DFT results

Within AM05, ZnIn2 (space group Fm-3m) (remark: doubtful) is found to have a mean Fermi velocity of 13.64 10⁵ m/s.